Calculated properties

When the gas-phase protolysis CoCp2 + HI → CoCpI + CpH is calculated with PW6B95-D3(BJ)//ωB97X-D3(BJ) (remark: the same calculation in ωB97M-V missed its lab check on transition metals' reaction enthalpies), the enthalpy of reaction at 298 K is -14.6 kJ/mol. We ran PW6B95-D3(BJ)//ωB97X-D3(BJ) on the gas-phase reaction HfCpCl3 + Si(O)(OSiH3)2 → Hf(OSiCl(OSiH3)2)CpCl2 (second reactant: a molecular model of a silanone, which is an Si=O; surface modeled: silica) (remark: not checked against measurements) and found that its enthalpy of reaction at 298 K is -292.4 kJ/mol. When an O atom (bonded to 2 In and 2 Ga; to 2 In and 1 Ga without the defect; 3.47 Å from the defect) at interstitial H (charge -1; as a hydroxyl; nearest metals Ga at 2.3 Å, Ga at 2.6 Å, Ga at 2.7 Å, In at 2.8 Å and Ga at 3.1 Å) in amorphous oxide of In and Ga in the atomic ratio 1:2 is calculated with DFT-r2SCAN (remark: not checked against measurements; a learned potential made the glass; metals trap two of the electrons, and in HSE06 such forms are almost never as stable as charge +1; includes a lasting rearrangement of the glass; without the cell's charged background, about 0.2 eV higher per unit of positive charge; with the core hole its sign may differ), the O 1s binding energy shift in the initial-state approximation, relative to the O mean in the pristine film is 0.26 eV and the ΔEB(O 1s, initial state) with respect to the same site in the defect-free cell is 0.70 eV. When CuO(cod) adsorbed on Cu(111) (cod: 1,5-cyclooctadiene) is calculated with rev-vdW-DF2, the d_min(Cu_ads-Cu_surf) is 2.43 Å, the minimum bond length from adsorbed-species oxygen to surface copper is 1.94 Å, the longest Cu-C bond length in the adsorbate is 2.28 Å, the max. C-C bond length (adsorbate) is 1.55 Å and the intra-adsorbate Cu–O bond length is 2.05 Å.